Task: estimate the rev-vdW-DF2//PBE0-D3(BJ) result for the gas-phase reaction SiBr3N(CH3)2 → SiBr2N(CH3)2 + Br (remark: not checked against measurements).
Answer: ΔrH(298 K) 353.3 kJ mol⁻¹

Task: estimate the r2SCAN+rVV10 result for the ligand transfer F* + SiHCl(CH3)2 → Cl* + SiHF(CH3)2, which hands Cl to a top Hf atom (originally bonded to 6 F) on (100) HfF4 (1.52 nm^2 surface supercell) (remark: this method missed its lab check on barriers).
Answer: intrinsic activation energy (relative to the adsorbed reactant) 0.85 eV, transition-state energy relative to the separated reactants -0.17 eV, Ea,rev (from the adsorbed products) 0.88 eV and effective activation energy Ea,eff (largest uphill climb from any state to a later one, desorption included) 0.90 eV

Task: estimate the r2SCAN+rVV10//rev-vdW-DF2 result for the reaction Al(C2H5)(Cp)* → Al(Cp)* + C2H5* on Al-terminated θ-CuAl2(001) (remark: the same calculation in rev-vdW-DF2 missed its lab check; a bond is so stretched that an adsorbate may be little more than its pieces; the path may not begin at the reactant's pose).
Answer: activation energy from the adsorbed reactant 0.30 eV

Task: estimate the transition-state theory on rev-vdW-DF2//r2SCAN+rVV10 result for the reaction [C5H14NSi]* + Ta(NMe2)5 → NMe2* + [C5H14NSi]Ta(NMe2)4* (Ta(NMe2)5 = pentakis(dimethylamido)tantalum) at a full inhibitor layer of (dimethylamino)trimethylsilane (bound by SiMe3(NMe2) → SiC5H14N* + ½ H2; 1.9 per nm²) on bare Ru(0001) (1.57 nm² cell, gas at 10 Pa) (remark: not checked against measurements; from a constrained structure, not a true saddle; the final products' energy is unknown; with estimated vibrations).
Answer: log₁₀ of the net reaction rate per surface site (s⁻¹) at 150 °C, side reactions ignored -40.4, log₁₀ of the net reaction rate per surface site (s⁻¹) at 250 °C, side reactions ignored -34.0 and log₁₀ of the net reaction rate per surface site (s⁻¹) at 350 °C, side reactions ignored -29.6

Q: What does HSE give for cubic CaIn (Pm-3m) (cell and coordinates from the r²SCAN meta-GGA) (remark: the lattice has imaginary phonons at 295 K in one or more functionals)?
A: The ballistic conductance per unit area across the (001) plane is 0.504 ×10¹⁵ S/m², the ballistic conductance per unit area across the (110) plane is 0.615 ×10¹⁵ S/m² and the ballistic conductance per unit area across the (111) plane is 0.676 ×10¹⁵ S/m².

Q: What does transition-state theory on HSE06-D3(BJ)//r2SCAN+rVV10 give for MoO2Cl2 adsorbed on a full inhibitor layer of butanethiol (bound by BuSH + OH* → C4H9S* + H2O; 5.2 per nm²), less one molecule per cell, on a-InGaZnO4 (6.9 OH/nm²) (simulation cell cross-section 1.16 nm²) (remark: not checked against measurements; one patch of a glass that a learned potential made; the slab has a lower form; with estimated vibrations)?
A: The activation energy of non-dissociative desorption at 400 °C (Arrhenius) is 0.65 eV, the log10 of the rate coefficient for molecular desorption in s⁻¹ at 250 °C is 10.7, the log10 of the rate coefficient for molecular desorption in s⁻¹ at 400 °C is 12.1 and the log10 of the rate coefficient for molecular desorption in s⁻¹ at 550 °C is 13.0.

Q: What does harmonic transition-state theory on rev-vdW-DF2 give for the reaction CoH(PF3)4* + H* → Co(PF3)4* + H2* on Si-terminated CoSi2(111) (remark: this method missed its lab check on barriers; probably too high; only an estimate, as no saddle converged)?
A: The log₁₀(k1/s⁻¹), forward step, per site with θ = 1 for each adsorbed reactant, T = 200 °C is -0.3, the log₁₀(k1/s⁻¹), forward step, per site with θ = 1 for each adsorbed reactant, T = 300 °C is 2.5 and the log₁₀(k1/s⁻¹), forward step, per site with θ = 1 for each adsorbed reactant, T = 400 °C is 4.5.

Task: estimate the HSE06-D3(BJ)//r2SCAN+rVV10 result for the reaction Al* + 3 F* + 3 SiI4(g) → Al vacancy + AlI3(g) + 3 SiFI3(g) at a top Al atom (originally bonded to 5 F) on α-AlF3(01-12) (CN = 5 site) (1.92 nm^2 surface supercell) (remark: r2SCAN+rVV10 missed its lab check on which materials etch).
Answer: overall reaction energy per removed atom 4.67 eV